Ni5Ge in C2/m (+2% biaxial strain in the (100) plane) was studied in DFT-r2SCAN, where its near-Fermi-level density of states (DOS, window half-width ≈ 0.2 eV) equals 0.984 states/eV per atom, its spin polarisation of the electronic states near the Fermi level equals -56.24 %, its highest spin moment of any atom equals 0.463 μ_B, its strain energy equals 9.811 meV atom⁻¹ and its direction-averaged in-plane stress σip (positive for tension) equals 6.926 GPa.